DFT results

compound & space group & system & lab value & theory & remark & result \\
\hline
GaLaSe$_{2}$ & Pmn2$_{1}$, no. 31 & - & - & GGA-PBEsol & - & lowest optical phonon at the zone centre (negative if imaginary) 53.93 cm⁻¹; mean electronic relative permittivity 12.79; mean lattice thermal conductivity at 300 K 1.595 W/(m K); mean lattice thermal conductivity at 300 K with a single isotope of each element 1.601 W/(m K); long-wavelength refractive index (mean over directions) 3.577 \\
Al$_{2}$Ni$_{5}$La & I4/mmm, no. 139 & - & - & GGA-PBEsol & - & formation energy -0.38 eV/atom \\
tricopper nitride (Cu$_{3}$N) & Pm$\bar{3}$m, no. 221 & +1.6% (110) biaxial strain & - & r²SCAN & - & energy relative to the unstrained cell 3.608 meV/atom; mean in-plane stress, positive in tension 2.622 GPa \\
Re$_{3}$Si$_{4}$ & I4/mmm, no. 139 & at a pressure of 16 GPa & - & HISS+SOC & - & calculated band gap 0.00 eV \\
HgAlSCl & P3m1 & - & - & vdW-DF3-opt2 & - & volume 26.2 Å³/atom \\
Zn3CdSSe2Te & Cm & - & - & LDA & doubtful: it includes the strain energy of another functional's geometry & formation energy -0.57 eV/atom \\
Zn$_{5}$HgCdS$_{7}$ & R3m, no. 160 & - & - & r²SCAN & - & formation energy -0.83 eV/atom \\
Hf2ZrN2 & R3m & - & - & M11-L & - & density of states within about 0.2 eV of the Fermi level 0.489 states/eV per atom \\
ZnCu$_{2}$La$_{2}$ & Immm, no. 71 & - & - & r2SCAN+rVV10 & - & density of states within about 0.2 eV of the Fermi level 0.718 states/eV per atom \\
TiWP2 & P-3m1 & - & - & HISS & - & lowest optical phonon at the zone centre (negative if imaginary) 215.1 cm⁻¹ \\
MgGa2S3Se & P1 & - & - & r²SCAN & - & formation energy -1.06 eV/atom \\
Au$_{2}$ScLuO$_{6}$ & P2/m, no. 10 & +4.5% (100) biaxial strain & - & mBEEF & - & calculated band gap 0.21 eV \\
CdBe3S2Te2 & Pm & - & - & GGA-PBEsol & without LO-TO splitting & highest zone-center phonon frequency 578 cm-1 \\
NbV3Ni8 & Immm & -0.5% biaxial strain in the (001) plane & - & LDA & - & density of states within about 0.4 eV of the Fermi level 0.771 states/eV per atom \\
SnAuSb & P3m1, no. 156 & at a pressure of 3 GPa & - & PET-MAD-S 1.6 (machine-learned potential) & doubtful: it relaxed to a cell whose proportions differ from the given one's by over 8% & lowest optical phonon at the zone centre (negative if imaginary) 83.34 cm⁻¹ \\
lithium tetraselenophosphate (Li$_{3}$PSe$_{4}$) & I$\bar{4}$2m, no. 121 & - & - & SevenNet-0 (machine-learned potential) & - & shear modulus (Hill average) 6.57 GPa; Young's modulus (Hill average) 17.99 GPa; elastic constant C11 36.03 GPa; elastic constant C12 20.52 GPa; elastic constant C13 19.94 GPa; elastic constant C33 22.28 GPa \\
MgHgTe2 & Pmn21 & at 1 GPa & - & HSE & - & calculated smallest direct gap 1.405 eV \\
Sn5Ge4C3 & P3m1 & - & - & PET-OMAD-S (machine-learned potential) & - & formation energy 0.49 eV/atom \\
Mg$_{2}$SiS$_{4}$ & I$\bar{4}$2m, no. 121 & - & - & HSE & - & calculated band gap 4.77 eV \\
Sn$_{3}$Si$_{2}$ & R3m, no. 160 & - & - & r²SCAN & - & highest zone-centre vibration of the computed cell 439.1 cm⁻¹ \\
L12 Pt3Sn & Pm-3m & +2% biaxial strain in the (001) plane & - & r²SCAN & - & density 17.67 g/cm³; mean distance to the nearest neighbour 2.840 Å; shortest distance from Pt to its first shell of neighbours 2.840 Å; longest distance from Pt to its first shell of neighbours 2.903 Å; strain normal to the (001) plane -2.505 % \\
chalcopyrite lithium indium disulfide & I$\bar{4}$2d, no. 122 & - & LiInS2 (Pna21): band gap = 3.56 eV (298 K) & r2SCAN+rVV10 & - & calculated smallest direct gap 2.694 eV \\
Al$_{3}$Ga$_{2}$InN$_{6}$ & P3m1, no. 156 & - & - & HSE & - & volume 11.5 Å³/atom \\
Zn$_{2}$ScGe & P4/mmm, no. 123 & - & - & r²SCAN & - & volume 16.3 Å³/atom \\